DFT results

[PBEsol] CaAuBi in R-3m, neutral Ca-on-Au antisite, 24-atom cell, from the pure elements: formation energy = 0.42 eV
[WC] Ba2CuGa7 in P4mm, neutral Ba vacancy (next to 4 Cu and 12 Ga), 30-atom cell: density of states within about 0.4 eV of the Fermi level = 0.394 states/eV per atom
[PBEsol] Y2ZnIn in P4/mmm, (110) surface, 10.1 Å film: density of states within about 0.2 eV of the Fermi level = 0.997 states/eV per atom
[SG4] Mn₃Co₂ in #12, (110) facet, 8.8 Å thick layer (remark: doubtful): calculated band gap = 0.00 eV
[LDA] Ca₅Mg in #123: formation energy = -0.04 eV/atom
[OFR2] Sn4S3SeTe4 in Cm, neutral Sn vacancy (site 3 of 3), 48-atom cell, from the pure elements (remark: doubtful: it includes the strain energy of another functional's geometry): formation energy = 0.98 eV
[BEEF-vdW] La₃YNi₈ in #8, neutral Ni monovacancy (V_Ni) (site 1 of 4), 36-atom simulation cell: density of states within about 0.4 eV of the Fermi level = 0.715 states/eV per atom
[r2SCANh] In₃AlAs₃Sb in #25, P incorporated on the Sb sublattice (P_Sb), 1-in-4 replacement: calculated widest gap near the Fermi level = 0.917 eV, calculated gap between filled and empty levels = 0.917 eV
[r²SCAN] SrMgAu₂Ge₂ in #164, (11-20) facet, 11.1 Å thick layer: mean distance to the nearest neighbour = 2.721 Å, distance between the film's outermost nuclei = 9.216 Å, shortest distance between two atoms = 2.563 Å
[r²SCAN] CaZnGa3 in I-4m2, neutral Ga vacancy (5-fold site), 25-atom cell: mean outward shift of the defect site's first shell of neighbours = -0.216 Å, largest shift of a host atom = 0.258 Å
[rVV10] CdSn₇O₈ in #38, neutral Sn monovacancy (V_Sn) (site 3 of 5), 32-atom simulation cell: calculated widest gap near the Fermi level = 0.280 eV, calculated gap between filled and empty levels = 0.000 eV
[PET-MAD-S 1.6 (machine-learned potential)] Sc₆ZrSe₈ in #139, neutral interstitial Zr (Zrᵢ), 30-atom cell, chemical potentials of the pure elements: formation energy = 0.60 eV
[PBEsol] V4MoPt5 in P4/mmm: bulk modulus = 277 GPa
[HSE06] HgCN₂ (mercuric cyanamide) in #14, Cu incorporated on the Hg sublattice (Cu_Hg), 1-in-8 replacement: calculated gap between filled and empty levels = 2.071 eV, net spin moment of the cell = 1 μB, largest spin moment on one atom = 0.690 μB
[PBEsol+D3] stannite Cu2ZnSiTe4 in I-42m, Pb substituting for Cu, 1 in 8 (remark: doubtful: it includes the strain energy of another functional's geometry): substitution energy = 1.19 eV
[HSEsol] Co₂PtNi₃ in #38, (010) facet, 3.9 Å thick layer (remark: doubtful: the run may have ended in a false, metastable or unconverged electronic or spin state): net magnetic moment = 1.27 μB/atom
[optB88-vdW] tetragonal O₃SrTi in #140, potassium-on-titanium substitution, 1 of 8 replaced: net spin moment of the cell = 2.997 μB, largest spin moment on one atom = 0.357 μB
[r²SCAN] ZrTaV₄ in #216: density of states within about 0.4 eV of the Fermi level = 1.625 states/eV per atom
[r2SCAN+SOC] Ti4MoBi in C2/m, (010) surface, 5.1 Å film: density of states within about 0.2 eV of the Fermi level = 1.076 states/eV per atom
[PBEsol] K₂AgNiBr₆ in #148: net magnetic moment = 0.08 μB/atom
[PBEsol] ScGa5Al2N8 in Cm, Si substituting for Ga (site 5 of 5), 1 in 10: substitution energy = 0.41 eV
[PET-OMAD-S (machine-learned potential)] W₃Mo₃Al₂ in #25: formation energy = -0.14 eV/atom
[PBEsol] SrYSb in #139: bulk modulus = 39 GPa
[MS1] BaAu₂SiSe₄ in #23, Sn incorporated on the Si sublattice (Sn_Si), 1-in-4 replacement (remark: doubtful: it includes the strain energy of another functional's geometry): substitution energy = 0.29 eV
[SevenNet-l3i5 (machine-learned potential)] HfTiNi₂SiGe in #8: formation energy = -0.73 eV/atom
[r2SCAN+SOC] Y6GaAs2Se3 in C2/m, neutral Y vacancy (next to 2 As, 1 Ga and 3 Se), 36-atom cell: density of states within about 0.4 eV of the Fermi level = 0.272 states/eV per atom
[PBEsol] HfFePtAl in #216, neutral Hf antisite on the Al site (Hf_Al), 32-atom cell, chemical potentials of the pure elements: formation energy = 0.77 eV
[PBEsol] Sc₅ZrRh₆ in #65, (010) facet, 20.2 Å thick layer: calculated band gap = 0.00 eV
[r²SCAN] BaPdCuGa in R3m, (11-20) surface, 6.6 Å film: density of states within about 0.2 eV of the Fermi level = 0.504 states/eV per atom
[PET-OMat-S (machine-learned potential)] Mg₇BiTe₈ in #8, dopants on nearby sites (remark: doubtful: the cell's symmetry or starting geometry may have kept it from a lower structure): interaction energy of the pair (negative for attraction) = -0.356 eV
[MS0] HfSeTe in C2/m, sheet, 2 layers: electron affinity = 4.90 eV
[r²SCAN] Ir₅Ge₇ in #107, neutral Ir antisite on the Ge site (Ir_Ge) (5-fold site), 36-atom simulation cell: density of states within about 0.4 eV of the Fermi level = 0.405 states/eV per atom